At the HSE06 ΔSCF on r²SCAN geometries level, S on As's site next to a vacancy of Ga in zinc-blende GaAs (F-43m) (charge -2, atom: S with 3 Ga at 2.37 Å, part of the defect) (remark: such values missed their lab check, which had only other elements; one k-point can split like atoms by about 0.3 eV) shows a S 2p core-level shift with respect to S_As in the +1 charge state of -1.25 eV.